c-boron nitride, vanadium substituting for boron, charge 0, spin 1, about Td symmetry, nucleus: B with 4 N at 1.56 Å, 3.61 Å from the atom with the most spin, mean of 6 alike; DD-PBE0 on HSE06 geometries; a_iso(¹¹B) 0.12 MHz; A_dip(¹¹B) (A∥ = A_iso + 2A_dip) 0.57 MHz; e²qQ/h for ¹¹B -0.05 MHz; Voronoi spin population of the atom 0.000 electrons